* intermetallic Hg4Sn23 (310) (space group I-43m, no. 217): r2SCAN+rVV10 (remark: may be polar) specific surface energy 0.71 J/m2
* ordered AgTa0.5Nb0.5O3 (10-11) (space group R3, no. 146): DFT-r2SCAN specific surface energy 1.06 J/m2